First-principles data

According to DD-r2SCANH with spin-orbit coupling, SnTi2SrO6 (R3m, No. 160) has a calculated bandgap of 2.87 eV.
At the r2SCAN+rVV10 level, monoclinic ZrO2 shows a magnetic moment of 0.00 μB per atom.
According to DFT (PBEsol), Pd2HoGe2 (P4/nmm, No. 129) (remark: 4f moments left out) has a magnetic moment of 0.00 μB per atom.
At the DFT (r2SCAN) level, AlHS2 (P21, No. 4) shows a density of 1.90 g/cc and an E_coh of 3.77 eV per atom.